Calculated properties

Within DFT (r2SCAN), Mn$_2$WSi (P4/mmm, tetragonal) is found to have a calculated E$_g$^SOC of 0.00 eV.